Calculated properties

Formula	Space group	Case	Method	Workfunction [eV]	expt.
WNiB2	Pmma	(001) surface, no spin	r2SCAN	4.98	-
CuHf	P4/nmm	(102) facet	r2SCAN+D4	4.11	-
α-zirconium	P6₃/mmc	(10-11) facet	r2SCAN+D4	3.81	Zr (P63/mmc): work function 4 eV (approximate mid-value of reported values)
AuMnSn	F-43m	(110) facet	r2SCAN	4.52	-
GaOs₂Sc	Fm-3m	(210) facet	r2SCAN	3.84	-
nickel monophosphide	Fm-3m	(310) facet, non-spin-polarized	r2SCAN	5.13	-
Co2MnSn	Fm-3m	(311) surface	r2SCAN	4.24	-
Al₂CoGa	Cmcm	(010) facet	r2SCAN	4.55	-